TiTaC2 (R-3m) / PBEsol+DMFT / largest local d moment surviving at long times in the paramagnet 0.043 μ_B / largest instantaneous d-shell moment m_inst 1.506 μ_B
In2Sc3Mg, film with its surfaces parallel to the (110) planes, about 8 Å thick, with Tl for the outermost In / vdW-DF3-opt2 / average DOS within approximately ±0.2 eV of the Fermi level 1.377 states/eV per atom
AsP, germanium atom occupying an arsenic lattice site in a sheet, 25% Ge / HSEsol / calculated electronic gap between occupied and empty levels 0.000 eV
Al2RuTi (F-43m), neutral antisite titanium on the ruthenium sublattice, 32-atom cell / LAK (remark: doubtful: the moment doesn't fit the electron count, so bands are partly filled on this k-mesh) / calculated electronic gap between occupied and empty levels 0.000 eV